Calculated properties

When the point defect Sc_i in S7Sc5 in C2/m, no. 12 is calculated with r²SCAN, the V(host + one Sc atom) − V(host) is 21.9 Å³ and the change in total cell magnetisation on addition of one scandium atom is 1.4 Bohr magnetons.